Calculated properties

BaCaF2Br2 (P4mm, #99), on the lattice of BaSrF2Br2 by DFT-HSE06 -> calculated band gap 5.8 eV